Ni3Ge2 [Pmma]; HSE; calculated band-gap energy 0.00 eV